First-principles data

r2SCAN meta-GGA run on cubic TiC, +1.5% uniaxial strain along [110], other dimensions held finished: density of states within about 0.2 eV of the Fermi level = 0.130 states/eV per atom, energy relative to the unstrained cell = 3.455 meV/atom, uniaxial stress, positive in tension = 7.328 GPa
HSE06 hybrid DFT run on MnP-type PdSi (Pnma), -3.6% biaxial strain in the (100) plane, other dimensions held finished: density of states within about 0.2 eV of the Fermi level = 0.202 states/eV per atom, energy relative to the unstrained cell = 52.27 meV/atom, mean in-plane stress, positive in tension = -17.46 GPa
HSE06 hybrid DFT run on TiRh4Zn2Ga (P4/mmm) finished: density of states within about 0.2 eV of the Fermi level = 0.156 states/eV per atom
r2SCAN meta-GGA run on YPd2Sn (Fm-3m) finished: density of states within about 0.2 eV of the Fermi level = 0.473 states/eV per atom, mean Fermi velocity = 5.409 10⁵ m/s